Calculated properties

| Crystal | Case | Method | Remark | Result |
|---|---|---|---|---|
| C on O's site near the interface of amorphous Al2O3 on amorphous InGaZnO4 | 0.1 Å into the amorphous InGaZnO4 from interface 2 | HISS | one site in one model; a metastable level in HSE06; the glass itself may hold the carrier; includes a wider rearrangement of the stack; an unsure charge correction; its depth differs with its charge; the same calculation in HSE06 missed its lab check | transition level above valence band of amorphous InGaZnO4 (+3/+2) 3.27 eV |
| H-decorated O vacancy near the interface of amorphous SiO2 on amorphous InGaZnO4 | 1.5 Å into the amorphous SiO2 from interface 2 | r2SCAN meta-GGA | one site in one model; one charge is only metastable; the passivant doesn't stay bonded at the defect; includes a wider rearrangement of the stack; an unsure charge correction; the same calculation in HSE06 missed its lab check | transition level above valence band of amorphous InGaZnO4 (+3/+1) 2.61 eV |
| Hf-site In near the a-HfO2/a-InGaZnO4 interface | 5.7 Å into the amorphous HfO2 from interface 1, at a site bonded to 7 O | TASK | one site in one model; a metastable level in HSE06; involves a charge at which the stack's own anions bond to each other; not converged with the cell's size; the same calculation in HSE06 missed its lab check | transition level above valence band of amorphous InGaZnO4 (+1/0) 1.12 eV |